Computed values

Au(111) (clean surface), ordered monolayer of the amine C8H19N (R-NH2 → RNH2*, R = octyl), 4.58 molecules/nm², 1 per cell; rev-vdW-DF2 (remark: without the herringbone reconstruction); tail gauche bond count 0 per cell; average number of bonds to the surface 1 per molecule; adsorbate–substrate bond distance r(N–Au) 2.51 Å
Pt(111) (clean surface), ordered monolayer of the alkyne C10H18 (R-C≡CH → RCC* + ½ H2, R = octyl), 5 molecules/nm², 1 per cell; rev-vdW-DF2; tail gauche bond count 0 per cell; average number of bonds to the surface 5 per molecule; mean C_ads–Pt_surf bond length 2.07 Å
bare Ir(111), ordered monolayer of the carboxylic acid C5H10O2 (R-COOH → RCOO* + ½ H2, R = butyl), 5.24 molecules per nm², 1 per cell; rev-vdW-DF2; tail gauche bond count 0 per cell; average number of bonds to the surface 2 per molecule; mean O_ads–Ir_surf bond length 2.12 Å
pristine RuO$_{2}$(110), ordered monolayer of the carboxylic acid C19H38O2 (R-COOH → RCOO* + H*, R = octadecyl, H* on a surface anion), 3.4 molecules/nm², 2 per cell; rev-vdW-DF2 (remark: r2SCAN+rVV10's magnetism here may be an artefact; without spin, though the layer may be magnetic); tail gauche bond count 0 per cell; average number of bonds to the surface 1.5 per molecule; mean O_ads–Ru_surf bond length 2.09 Å
bare w-ZnO(10$\bar{1}$0), ordered monolayer of the alcohol C4H10O (R-OH → RO* + H*, R = butyl, H* on a surface anion), 4.47 molecules/nm², 3 per cell; rev-vdW-DF2 (remark: protons moved, so the layer isn't quite the equation's product); tail gauche bond count 0 per cell; average number of bonds to the surface 1 per molecule; mean O_ads–Zn_surf bond length 2.00 Å
bare (101) surface of anatase TiO$_{2}$, ordered monolayer of the alcohol C10H5F17O (R-OH → RO* + H*, R = 1H,1H,2H,2H-perfluorodecyl, H* on a surface anion), 2.58 molecules/nm², 1 per cell; rev-vdW-DF2 (remark: protons moved, so the layer isn't quite the equation's product); tail gauche bond count 0 per cell; average number of bonds to the surface 1 per molecule; adsorbate–substrate bond distance r(O–Ti) 2.25 Å